First-principles data

PET-MAD-S 1.6 (machine-learned potential) gives an Al dopant on a Si site (Al(Si)) in rhombohedral ZnSiN2 (R3m) (substitution level 1/7) a ΔE_sub of -0.59 eV. DFT (PBE) predicts that Au substituting for Ag in Pt2AgZn (P4/mmm) (1 in 8) has a ΔE_sub of 0.01 eV. DFT (PBE) predicts that a substitutional Al atom (Al(In)) in hcp In (P63/mmc) (substitution level 1/36) has a ΔE_sub of 0.52 eV. r2SCAN meta-GGA predicts that Nb substituting for Ti in pyrochlore La2Ti2O7 (Fd-3m) (1 in 8) has a ΔE_sub of 1.62 eV. r2SCAN+D3(BJ) gives Bi substituting for Sn in Sn2GeSe6 (P-3m1) (1 in 8) a ΔE_sub of 1.14 eV. DFT (PBE) predicts that a Cd dopant on an In site (Cd(In)) in orthorhombic ordered In0.5Al0.5N (Pmc21) (1 in every 8, with +0.8% equibiaxial strain parallel to (001) in the ordered crystal's frame) has a ΔE_sub of 2.17 eV. AM05 predicts that a N dopant on a P site (N(P)) in tetragonal Zr2Ge2PCl (P4mm) (substitution level 1/4) (remark: doubtful: it includes the strain energy of another functional's geometry) has a ΔE_sub of 1.57 eV. PET-OMat-S (machine-learned potential) gives a Mn dopant on a Mo site (Mn(Mo)) in orthorhombic ordered W0.5Mo0.5Pt (Pmm2) (substitution level 1/8) a ΔE_sub of 0.17 eV. r2SCAN meta-GGA gives a Nb dopant on a W site (Nb(W)) (next to 10 Si) in orthorhombic ordered WGe0.5Si1.5 (Cmmm) (substitution level 1/8) a ΔE_sub of -0.51 eV. r2SCAN meta-GGA gives a Cl dopant on a Se site (Cl(Se)) in monoclinic ordered SnS1.5Se0.5 (P2/m) (substitution level 1/4) (remark: doubtful: it includes the strain energy of another functional's geometry) a ΔE_sub of -0.38 eV. DFT (PBEsol) predicts that a Sr dopant on an Y site (Sr(Y)) in trigonal MgYAg (P31m) (substitution level 1/9) has a ΔE_sub of 0.42 eV. PBE+D3(BJ) predicts that a Bi dopant on a Nb site (Bi(Nb)) (next to 6 S) in hexagonal NbSSe (P-6m2) (substitution level 1/8) has a ΔE_sub of 4.03 eV. DFT (PBEsol) gives O substituting for N in TiMoN2 (P-3m1) (1 in 18) a ΔE_sub of -1.63 eV. MACE-MPA-0 (machine-learned potential) predicts that an In dopant on a Hg site (In(Hg)) in tetragonal HgAl2S4 (I41/amd) (substitution level 1/4) has a ΔE_sub of -0.71 eV. SCAN predicts that a Cl dopant on an O site (Cl(O)) (site 4 of 4) in orthorhombic ordered Mg0.75Zn0.25O (Pmm2) (substitution level 1/16) (remark: doubtful: it includes the strain energy of another functional's geometry) has a ΔE_sub of 4.93 eV. optB88-vdW gives Hg substituting for Al in InAlPAs (Pmm2) (1 in 8) (remark: doubtful: it includes the strain energy of another functional's geometry) a ΔE_sub of 1.69 eV. DFT-LDA gives a Cl dopant on a S site (Cl(S)) in 1T-HfS2 (-3% biaxial strain in the (0001) plane, 1/18 doping) (remark: doubtful: it includes the strain energy of another functional's geometry) a ΔE_sub of -0.49 eV. DFT (PBEsol) gives a Mo dopant on a vanadium site (Mo(V)) in monoclinic AuAlV2O7 (C2) (substitution level 1/6) a ΔE_sub of 2.16 eV. DFT (PBE) gives a substitutional Hf atom (Hf(Mo)) in Mo (substitution level 1/32) a ΔE_sub of -0.43 eV. PET-OMat-S (machine-learned potential) predicts that a Pb dopant on an Ag site (Pb(Ag)) in hexagonal La2AgCuSi2 (P-6m2) (substitution level 1/4) has a ΔE_sub of 0.29 eV. MACE-MPA-0 (machine-learned potential) predicts that a Sn dopant on a Mo site (Sn(Mo)) in orthorhombic ordered W0.5Mo0.5N (Pmm2) (substitution level 1/8) has a ΔE_sub of 4.28 eV. r2SCAN+D3(BJ)-ATM predicts that a Hf dopant on a Sc site (Hf(Sc)) in orthorhombic ScTaO4 (Pnc2) (substitution level 1/4) has a ΔE_sub of 1.42 eV. RPBE gives a Te dopant on a Sb site (Te(Sb)) in orthorhombic ordered NaMgSb0.5As0.5 (Pmma) (substitution level 1/4) (remark: doubtful: it includes the strain energy of another functional's geometry) a ΔE_sub of 0.15 eV. DFT (PBE) predicts that a Ba dopant on a Cs site (Ba(Cs)) in tetragonal CsO2 (I4/mmm) (substitution level 1/8) (remark: doubtful) has a ΔE_sub of -3.06 eV. rev-vdW-DF2 gives a Nb dopant on a W site (Nb(W)) in hexagonal TaWSe2Te2 (P-6m2) (substitution level 1/4) a ΔE_sub of -1.04 eV. vdW-DF-cx predicts that Cl substituting for S (site 2 of 4) in InGa3S4 (P3m1) (1 in 16) (remark: doubtful: it includes the strain energy of another functional's geometry) has a ΔE_sub of 0.45 eV. DFT (PBEsol) predicts that a Ti dopant on a Hf site (Ti(Hf)) in C15 HfW2 (substitution level 1/8) has a ΔE_sub of 0.65 eV. r2SCAN meta-GGA gives an O dopant on a N site (O(N)) in tetragonal Zr2N (P42/mnm) (substitution level 1/8) a ΔE_sub of -1.72 eV. DFT (PBEsol) gives a Te dopant on a Se site (Te(Se)) in chalcopyrite CuAlSe2 (substitution level 1/16) a ΔE_sub of 0.79 eV. DFT (PBEsol) predicts that a F dopant on an O site (F(O)) in α-LiGaO2 (substitution level 1/14) has a ΔE_sub of 1.68 eV. DFT-LDA predicts that a C dopant on a P site (C(P)) (next to 1 Al, 2 B and 1 P) in monoclinic AlBP2 (C2/m) (substitution level 1/24) (remark: doubtful: it includes the strain energy of another functional's geometry) has a ΔE_sub of 1.97 eV. r2SCAN meta-GGA predicts that a Sn dopant on an Al site (Sn(Al)) in orthorhombic InGaAlAs3 (Pmm2) (substitution level 1/4) (remark: doubtful: it includes the strain energy of another functional's geometry) has a ΔE_sub of 1.83 eV.